Simulation summary

crystal & space group & case & functional & remark & result & experimental value \\
\hline
Mg2TiO4 & P4122 & Al on Ti's site, in the growth that favours it most & r2SCAN with HSE06 band edges & - & formation energy in the +1 charge state with the Fermi level at the valence band maximum 0.96 eV; formation energy in the 0 charge state with the Fermi level at the valence band maximum 1.92 eV; formation energy in the -1 charge state with the Fermi level at the valence band maximum 3.12 eV & - \\
Ni$_2$YGe$_2$ & I4/mmm, #139 & P at infinite dilution & r2SCAN & it replaces Ge & enthalpy of solution at saturation -0.02 eV; ΔV -5.2 Å³ per solute atom & - \\
CoHgKCl$_6$ & C2, #5 & - & r2SCAN+U+rVV10 & - & net spin moment 0.00 μB per atom & - \\
NbTiAlO$_6$ & P4$_2$nm, #102 & (100)-oriented surface, terminated by 3 O over AlTiNb, from the bulk band edges & r2SCAN & - & ionisation energy 7.87 eV & - \\
ZnMg$_3$O$_4$ & Cm, #8 & cobalt atom occupying a magnesium lattice site, site 2a: 0.25 0 0.92 & r2SCAN with HSE06 band edges & - & N$_{unpaired}$ (q = +2) 5; N$_{unpaired}$ (q = +1) 4; N$_{unpaired}$ (q = 0) 3 & - \\
Ta$_3$BiO$_9$ & P2$_1$/m, #11 & (10$\bar{2}$)-oriented surface, terminated by 2 O over 2 O and O & r2SCAN & - & energy of filled surface states above the top of the valence band 0.48 eV; mean in-plane tensile surface stress 0.7 N/m & - \\
Mn$_3$VP$_6$O$_{24}$ & R3, #146 & - & r2SCAN & - & net spin moment 0.06 μB per atom & - \\
SnAg$_2$Se$_3$ & Imm2, #44 & chromium atom occupying a tin lattice site & r2SCAN+rVV10 with HSE06 band edges & - & N$_{unpaired}$ (q = 0) 2 & - \\
YNi4As2 & P42/mnm & dilute Ir solute & r2SCAN & it replaces Ni; with a chemical potential of 0.0 eV for the replaced atom & enthalpy of solution from the pure element 0.17 eV & - \\
NiMgV$_2$O$_7$ & P2$_1$/c, #14 & randomly mixed alloy & r2SCAN+U & - & average Ni–O bond length 2.06 angstrom; average Mg–O bond length 2.08 angstrom & - \\
stannite SnCdAg$_2$S$_4$ & - & (102)-oriented surface, terminated by SnCdAg2S4 over SnCdAg2S4, from the bulk band edges & HSE06 & - & electron affinity 5.05 eV & - \\
Sn$_2$Ir & Fm$\bar{3}$m, #225 & - & r2SCAN & - & calculated band gap with SOC 0.00 eV & band gap 0 eV (a metal, no gap) \\
In5S7 & C2/m & (010) surface, ending in In5S7 over In5S7 & r2SCAN & - & mean in-plane tensile surface stress 0.7 N/m & - \\
AgPdBa$_4$ & C2/c, #15 & - & r2SCAN+rVV10 & - & mean atomic volume 47.0 Å³/atom & - \\
CuAu-ordered Ga$_2$SbAs & - & oxygen atom occupying an arsenic lattice site & r2SCAN+rVV10 with HSE06 band edges & further charges may be stable & ε(1+/1−) − E$_v$ 0.18 eV; E$_c$ − ε(1+/1−) 0.48 eV & - \\
GaCd$_2$AgSe$_4$ & I$\bar{4}$2m, #121 & thulium atom occupying a cadmium lattice site, in the growth regime where the defect forms most readily & r2SCAN+rVV10 with HSE06 band edges & - & formation energy in the +1 charge state with the Fermi level at the valence band maximum 0.34 eV; formation energy in the 0 charge state with the Fermi level at the valence band maximum 1.77 eV & - \\